Calculated properties

r²SCAN+rVV10 predicts that a mercury-on-aluminum substitution (13-fold site) in MnNi₂Al₃ intermetallic (#123) (substitution level 1/12) has an electronic density of states near the Fermi level (within about 0.4 eV) of 0.456 states/eV per atom, a spin polarisation of the electronic states near the Fermi level of -4.88 %, a total magnetic moment per cell of 12.52 μB and a highest spin magnetic moment among all atomic sites of 3.329 μB. DFT-r2SCAN predicts that a neutral scandium-site vacancy (site 3 of 5) in MgSc₁₄Hf intermetallic (#123) (periodic cell with 32 atoms) has an electronic density of states near the Fermi level (within about 0.4 eV) of 1.623 states/eV per atom. r²SCAN+rVV10 gives a cobalt-on-iron substitution (site 1 of 3) in Fe₃PtPdNi₁₁ intermetallic (#25) (substitution level 1/6) an electronic density of states near the Fermi level (within about 0.4 eV) of 0.817 states/eV per atom, a spin polarisation of the electronic states near the Fermi level of -66.19 %, a total magnetic moment per cell of 35.42 μB and a highest spin magnetic moment among all atomic sites of 3.265 μB. SOGGA predicts that MnReAl intermetallic (#107) has an electronic density of states near the Fermi level (within about 0.4 eV) of 0.569 states/eV per atom and an E_mix (ref. Mn₂Al and Re₂Al, both I4/mmm) of 4.641 meV/atom. AM05 predicts that a neutral ruthenium-site vacancy (site 1 of 2) in Ru₂Ni₃CuAl₆ intermetallic (#99) (periodic cell with 48 atoms) has an electronic density of states near the Fermi level (within about 0.4 eV) of 0.404 states/eV per atom. HSE03 predicts that an indium-on-magnesium substitution in MgLaSn intermetallic (#194) (substitution level 1/12) has an electronic density of states near the Fermi level (within about 0.4 eV) of 0.455 states/eV per atom. DFT-r2SCAN predicts that Sn substituting for Ni in MgNi2O4 (Cmcm) (1 in 12) has an electronic density of states near the Fermi level (within about 0.4 eV) of 0.185 states/eV per atom, a spin polarisation of the electronic states near the Fermi level of 93.81 %, a total magnetic moment per cell of 12 μB and a highest spin magnetic moment among all atomic sites of 1.214 μB. GFN1-xTB (tight binding) gives a phosphorus-on-germanium substitution (site 7 of 7) in ordered Ge₃.₅Si₂.₅C (#160) (with 4.76% phosphorus) an electronic density of states near the Fermi level (within about 0.4 eV) of 0.161 states/eV per atom. DFT-PBEsol gives a neutral tellurium-site vacancy (next to 3 La, 2 Sc and 1 Y) in La₃Y₂ScTe₆ (lanthanum yttrium scandium telluride) (#12) (periodic cell with 36 atoms) an electronic density of states near the Fermi level (within about 0.4 eV) of 0.689 states/eV per atom. N12 gives a neutral tungsten-site vacancy (site 3 of 3) in NbW₆Mo intermetallic (#123) (periodic cell with 32 atoms) an electronic density of states near the Fermi level (within about 0.4 eV) of 0.526 states/eV per atom. optB88-vdW predicts that a neutral indium-on-iridium antisite defect in Mg₃Ir₂RhIn₃ intermetallic (#189) (periodic cell with 27 atoms) has an electronic density of states near the Fermi level (within about 0.4 eV) of 0.452 states/eV per atom. DFT (LDA) gives a selenium-on-oxygen substitution in Sc₆Al₂O (scandium aluminum oxide) (#225) (substitution level 1/4) an electronic density of states near the Fermi level (within about 0.4 eV) of 1.002 states/eV per atom. rev-vdW-DF2 gives Sn substituting for Hf in HfB2 (P-3m1) (1 in 18) an electronic density of states near the Fermi level (within about 0.4 eV) of 0.117 states/eV per atom. DFT-r2SCAN gives MnRh₆Cd₅ intermetallic (#65) an electronic density of states near the Fermi level (within about 0.4 eV) of 0.876 states/eV per atom, a spin polarisation of the electronic states near the Fermi level of 14.59 % and a highest spin magnetic moment among all atomic sites of 3.953 μB. DFT-r2SCAN gives a neutral indium-on-gold antisite defect (site 4 of 4) in Au₉CuIn₂ intermetallic (#123) (periodic cell with 24 atoms) (remark: doubtful) an electronic density of states near the Fermi level (within about 0.4 eV) of 0.322 states/eV per atom. DFT-r2SCAN predicts that a lead-on-aluminum substitution (site 7 of 7) in Ti₅Al₁₁ intermetallic (#99) (substitution level 1/22) has an electronic density of states near the Fermi level (within about 0.4 eV) of 0.436 states/eV per atom. r²SCAN+SOC predicts that a neutral tin-site vacancy in La₆NiSn₂ intermetallic (#157) (periodic cell with 27 atoms) (remark: doubtful: the cells may differ in a second way, such as a distortion that only some of them made, so their differences needn't come from the stated change) has an electronic density of states near the Fermi level (within about 0.4 eV) of 1.063 states/eV per atom. SOGGA gives gold (#229) an electronic density of states near the Fermi level (within about 0.4 eV) of 0.273 states/eV per atom. DFT-PBEsol gives B₂C₁₃Mo₁₀Zr₁₀ (#2) (near configuration) an electronic density of states near the Fermi level (within about 0.4 eV) of 0.440 states/eV per atom. DFT-r2SCAN gives SrAl₃Si (strontium aluminum silicide) (#107) an electronic density of states near the Fermi level (within about 0.4 eV) of 0.346 states/eV per atom. DFT-r2SCAN predicts that a neutral platinum-on-aluminum antisite defect in PtCuAl₂ intermetallic (#225) (periodic cell with 32 atoms) has an electronic density of states near the Fermi level (within about 0.4 eV) of 0.250 states/eV per atom. DFT-r2SCAN predicts that neutral interstitial gold in Au₃Ag₇In₂ intermetallic (#156) (periodic cell with 48 atoms) has an electronic density of states near the Fermi level (within about 0.4 eV) of 0.287 states/eV per atom. r²SCAN+rVV10 predicts that a neutral chromium-site vacancy in CaCr₂B₆ (calcium chromium boride) (#71) (periodic cell with 27 atoms) has an electronic density of states near the Fermi level (within about 0.4 eV) of 0.330 states/eV per atom. DFT-HSE06 gives a zirconium-on-aluminum substitution in θ-Al₂Cu (#140) (with 6.25% zirconium) an electronic density of states near the Fermi level (within about 0.4 eV) of 0.256 states/eV per atom.